Simulation summary

Compound & Symmetry & System & Theory & Remark & Result & measured \\
\hline
rhombohedral GeBiSbTe₄ & R3m & - & rev-vdW-DF2 & - & volume 31.9 Å³ per atom & - \\
WSeTe & P-6m2, hexagonal & In$_{\mathrm{W}}$ (next to 6 Se), 1 in every 8 substituted & LDA & doubtful: it includes the strain energy of another functional's geometry & substitution energy 3.39 eV & - \\
wurtzite magnesium telluride & - & neutral Li$_{\mathrm{i}}$, 36-atom supercell & LDA & - & calculated widest gap near the Fermi level 2.083 eV; calculated gap between filled and empty levels 0.000 eV & undoped MgTe (β, wurtzite, P63mc): band gap 3.49 eV (direct) \\
hafnium germanate & C2/m, monoclinic & - & PBEsol & - & formation energy -2.55 eV per atom & - \\
A-type Y2O3 & P-3m1 & (11-20) surface, 3.6 Å film & LDA & - & electron affinity 2.03 eV & Y2O3 (Ia-3): electron affinity 1.84 eV \\
Ga$_{3}$YN$_{4}$ & P-43m, cubic & neutral Ga$_{\mathrm{Y}}$, 32-atom supercell & PBE0@PBE & - & calculated widest gap near the Fermi level 3.161 eV; calculated gap between filled and empty levels 3.161 eV & - \\
InAlO$_{3}$ & R32, rhombohedral & neutral Al$_{\mathrm{In}}$, 40-site supercell, all Δμ = 0 relative to the elemental phases & PBE & - & formation energy -3.40 eV & - \\
ordered PtGe$_{0.5}$Si$_{0.5}$ & Pmn2$_{1}$, orthorhombic & (100) face, slab thickness = 3.6 Å & PBEsol & - & surface energy 1.13 J/m² & - \\